First-principles data

Q: What does HSE06@PBE give for ZnSnO2 (space group I4mm, tetragonal)?
A: The calculated E_gap is 1.96 eV.

Q: What does GGA-PBEsol give for a 2D form of AlI3?
A: The calculated E_gap is 2.43 eV.

Q: What does HSE give for Y5AlN6 (space group P-6m2)?
A: The calculated E_gap is 1.94 eV.

Q: What does PBE+D3(BJ) give for SnPtSe4 (space group P2/m) (on the lattice of SnPtS4)?
A: The calculated E_gap is 0.00 eV.